DFT results

- monoclinic HfO2, Ru atom occupying a Hf lattice site, charge +1, spin 3/2, about C1 symmetry, nucleus: Ru with 6 O at 1.87 to 2.06 Å, part of the defect and with the most spin: DD-PBE0 on HSE06 geometries Voronoi atomic spin population ρ 2.141 electrons
- BaAu5 in P6/mmm, r2SCAN lattice parameters and atomic positions: r²SCAN + Boltzmann transport with a constant mean free path (remark: this method missed its lab check; so anisotropic that a polycrystal's value can lie far from the mean) 1/(e·abs(mean R_H)) at 295 K 4.23 ×10²² cm⁻³, Hall-effect mobility at 295 K per nm of carrier mean free path 1.10 cm²/(V s)
- aqueous wet-etch step in which two HF together break the Hf-O bond of the HfO2 model Hf(OH)3-OHf(OH)3, 3 additional H2O treated explicitly, pre-associated etchant at 1 mol dm⁻³, initial addition of the new group to the metal as an alternative to the lowest route found: PBE0-D3(BJ)/SMD//B3LYP-D4 (remark: this method missed its lab check; the metal has fewer neighbors than in many solids, so may react far more easily than its film; the metal may hold too few waters; ωB97M-V's barriers on metals are below measured ones; forms with a further bridge, which can be much lower, were left out) maximum Gibbs energy rise from the reactants or any minimum to a later transition state at 25 °C 60.1 kJ/mol
- SiGe:N (F-43m, N_N = 8.7×10²⁰ cm⁻³, 3.7% of Si sites), ordered alloy, neutral dopants in a periodic supercell, undoped r2SCAN lattice parameters, without SOC: TASK on r²SCAN geometries (remark: not checked against measurements) calculated mean height above the valence band edge of the impurity band in the forbidden gap 0.49 eV, calculated onset of the in-gap impurity band (VBM set to zero) -0.08 eV, calculated in-gap impurity band top (VBM = 0) 0.94 eV, occupancy of the in-gap impurity band 50 %, fraction of the in-gap impurity band localized on N 16 %, contribution of the atoms neighboring N to the in-gap impurity band 39 %
- surface reaction SiHF2* → SiF2* + H* on the Si-terminated MnP-type RhSi(011) surface (axes b < a < c): optB88-vdW//rev-vdW-DF2 (remark: not checked against measurements) reaction energy for separately adsorbed reactants and products -0.25 eV
- aqueous cleavage of the Si-N bond of Si(SiH3)(NH2)2-NHSiH3 (a cluster model of silicon-rich nitride) by F⁻, extra explicit waters: 3, etchant: 1 M, mechanism: associative: DLPNO-CCSD(T)/CBS//B3LYP-D4 plus ωB97M-V/SMD solvation (remark: this method missed its lab check; in ωB97M-V/SMD it lies below a neighboring minimum, so is no barrier from that side) G(TS2) − G(separated reactants) for H transfer at 25 °C 72.8 kJ/mol
- a single Au adatom on bare α-Al2O3(0001), unreacted with the surface: PBEsol (remark: the same calculation in r2SCAN+rVV10 missed its lab check) E_b = E_slab + E_atom − E_slab+atom 1.01 eV
- the reaction SiClI3* → SiI3* + Cl* on Si-terminated NbSi2(10-12): harmonic transition-state theory on r²SCAN+rVV10//rev-vdW-DF2 (remark: the same calculation in rev-vdW-DF2 missed its lab check on barriers; the path may rise further; only an estimate, as no saddle converged) log10 k_fwd (s⁻¹) at 200 °C 10.7, log10 k_fwd (s⁻¹) at 300 °C 11.1, log10 k_fwd (s⁻¹) at 400 °C 11.3, log₁₀(k_−1/s⁻¹), reverse step, per site with θ = 1 for each reacting adsorbate, T = 300 °C -1.5, base-10 logarithm of the reactive sticking coefficient at 300 °C -0.2
- the gas-phase reaction SiMe3(OEt) → SiMe3(OH) + C2H4: PBE0-D3(BJ) (remark: not checked against measurements) H_TS − H_reactants at 298 K, single step 262.9 kJ/mol, entropy of activation at 298 K and 1 bar (one step) 5 J/(mol K)
- AlN(10-10), with one OH on each top Al and one H on each top N, after replacing 4.3 OH per nm² by F, reaction OH(surface) + HF(g) → F(surface) + H2O(g), 0.93 nm² cell: HSE06//r²SCAN+rVV10 (remark: not checked against measurements; the starting surface has a lower form) mean reaction energy between zero coverage and this coverage -0.48 eV, mean reaction energy between 2.2 nm⁻² and this coverage -0.48 eV
- amorphous SiO2 of low density, one CO2 molecule: r²SCAN+rVV10 (remark: not checked against measurements; the glass is a bond-switching model; in some cells what the saddle joins is unconfirmed, or a lower path may be missing, or the top is approximate, as no saddle converged, or one of the path's saddles is unconfirmed, so the barrier may be too low) activation energy for permeation, from the gas phase to the top of the easiest path through the glass (median of 5 cells) -0.28 eV, gas permeation activation barrier with zero-point vibrational energy (free gas to the highest point on the easiest path through the amorphous matrix, median for 5 cells) -0.25 eV, diffusion energy barrier ΔE_diff (top of the easiest pathway through the glass, with the lowest-energy site as zero), median value for 5 cells 0.18 eV, migration energy E_m including zero-point energy (highest point of the easiest path across the glass, relative to the most stable site, 5-cell median) 0.19 eV
- gaseous MoSCl, name: chlorosulfidomolybdenum: binary-encounter-Bethe (BEB) theory on Hartree-Fock orbitals with an ωB97M-V threshold (remark: not checked against measurements; Hartree-Fock's electronic state may differ from DFT's) total ionization cross section at an incident electron energy of 10 eV 0.158 Å², total ionization cross section at an incident electron energy of 12 eV 0.566 Å², total ionization cross section at an incident electron energy of 15 eV 2.29 Å², total ionization cross section at an incident electron energy of 20 eV 5.16 Å², total ionization cross section at an incident electron energy of 30 eV 8.55 Å², total ionization cross section at an incident electron energy of 50 eV 10.9 Å²